With PBEsol, we obtain for Ge-site Fe in ZnGeO3 ilmenite (1-in-8 replacement) (remark: doubtful) a substitution energy of 1.87 eV.
With LDA, we obtain for Au substituting for Cd in CdInPS in R3m (1 in 7) (remark: doubtful) a net spin moment of the cell of 0.105 μB and a largest spin moment on one atom of 0.019 μB.
Calculations on the (101) surface of La3Zn2 in I4/mmm (3.7 Å film) with PBEsol yield a density of states within about 0.2 eV of the Fermi level of 1.605 states/eV per atom.
Calculations on a 2D sheet of TaVMo2O11 in R3m (1-layer slab) with TASK (remark: doubtful) yield an ionization potential of 9.29 eV.
With HSE06, we obtain for Lu-site Er (site 2 of 2) in Lu2ZnO4 in C2/m (1-in-8 replacement) (remark: doubtful) a computed widest gap near the Fermi level of 4.451 eV.
Calculations on the (001) surface of ScGe3 in Cmcm (7.6 Å film) with PBEsol yield a density of states within about 0.2 eV of the Fermi level of 0.500 states/eV per atom.
With r²SCAN+rVV10, we obtain for a 2D sheet of ScTeI in P3m1 (4-layer) (remark: doubtful) an electron affinity of 3.62 eV.
Calculations on GaAl5PAs5 in Pmm2 with r²SCAN0 yield a computed widest gap near the Fermi level of 2.859 eV and a computed gap between filled and empty levels of 2.859 eV.
With vdW-DF-C09, we obtain for the (001) surface plane of perovskite CaCrO3 (7.8 Å slab) (remark: not the ground state) a net magnetic moment of 0.40 μB per atom.
With LDA, we obtain for the (110) surface plane of Ta3Ru2Al in P4/mmm (8.4 Å slab) (remark: doubtful: it includes the strain energy of another functional's geometry) a surface energy of 2.39 J/m².
With r²SCAN, we obtain for the (11-20) surface plane of ordered In0.5Al0.5P0.5Sb0.5 in P3m1 (8.5 Å slab) a mean distance to the nearest neighbour of 2.461 Å, a distance between the film's outermost nuclei of 7.190 Å and a shortest distance between two atoms of 2.295 Å.
Calculations on BaIr in P6_3/mmc with PBEsol yield a volume of 29.1 Å³ per atom.
Calculations on the (110) surface plane of Ca3MgIn4 in P4/mmm (10.5 Å slab) with HSEsol (remark: doubtful: the cells may differ in a second way, such as a distortion that only some of them made, so their differences needn't come from the stated change) yield a work function of 3.26 eV.
With r²SCAN+D3(BJ)-ATM, we obtain for the (001) surface plane of RbSbO2 in C2/c (9.3 Å slab) an electron affinity of 2.03 eV.
Calculations on the (110) surface plane of AuSb in Fm-3m (4.0 Å slab) with BEEF-vdW yield a density of states within about 0.2 eV of the Fermi level of 0.786 states/eV per atom.
With HSE06, we obtain for Cl substituting for S (site 3 of 3) in RbTlS5 in Cm (1 in 20) a lattice constant a of 11.35 Å, a lattice constant b of 9.099 Å, a lattice constant c of 4.622 Å and a change in volume per atom of 2.817 %.